Computed values

r²SCAN+rVV10 run on MgSnAsP [I212121] finished: density = 3.97 g/cc, energy relative to competing phases = 3 meV atom⁻¹, cohesive energy = 3.37 eV atom⁻¹
strained cells' levels (r²SCAN, without spin-orbit coupling) run on Al4GeSb2Te [I-42m] finished: DP constant for holes = 1.9 eV
derived from AMSET without the carriers' screening of phonons (r²SCAN's bands fitted to HSE06's, with spin-orbit coupling), and from the phonons' Boltzmann equation (r²SCAN) run on ilmenite-type CuVO3 [R-3] finished: maximum n-type thermoelectric figure of merit at 900 K (κL scaled from 300 K) = 0.786
Boltzmann equation in the hybrid HSE06 run on lanthanum gadolinium oxide LaGdO2 [R-3m] finished: off-diagonal fraction κOD/κL at 300 K from phonon Boltzmann transport at the HSE06 level = 0.26 %, mean phonon Γ/ω (HSE06, 300 K) = 0.8 %
r²SCAN+rVV10 run on barium indium oxide Ba2InO4 [I4/mmm] finished: smallest principal plasma frequency ħω_p = 0.89 eV, plasma frequency anisotropy ωp,mid/ωp,max along the principal axes = 1, total solar absorptance of a smooth, flat surface = 74 %, visible light transmission (VLT) at 200 nm film thickness = 13 %, plasmonic quality factor −ε1/ε2 at 555 nm = 0.00, reflectance R at λ = 555 nm = 9 %
r2SCAN run on Mg3Ge2O5(OH)4 [P31m] finished: formation enthalpy = -2.02 eV atom⁻¹
r2SCAN run on Mg-Mn-Ni compound Mg3MnNi8 [R3m] finished: shear modulus = 73 GPa, Young's modulus (Y) = 187 GPa
Boltzmann equation in PET-MAD, on a structure that the potential relaxed and DFT didn't run on SrSi6N8 [Imm2], temperature: 300 finished: coherence fraction κC/κL at 300 K (MLIP, BTE) = 3.94 %, Γ_4ph/Γ_total of heat-carrying modes (300 K, BTE, ML potential) = 8.8 %, Λ50 at 300 K (phonon BTE, MLIP) = 14.9 nm, κ_lat (a axis, 300 K, MLIP-BTE) = 11.92 W m⁻¹ K⁻¹, MLIP-BTE κl ∥ b at 300 K = 7.08 W m⁻¹ K⁻¹, lattice contribution to the c-axis thermal conductivity at 300 K from Boltzmann transport theory with a machine learning potential (MLP) = 13.23 W m⁻¹ K⁻¹